DFT results

DFT-HSE06 predicts that K2BaSbH (space group P4/mmm) has a calculated band gap of 1.12 eV.